First-principles data

According to r²SCAN+rVV10, I-42d MgSiAs2(101) on I-42d CdGeAs2(101), fit 2 (remark: not checked against measurements) has a valence offset (film less substrate) of -0.61 eV and a conduction offset (film less substrate) of 0.72 eV.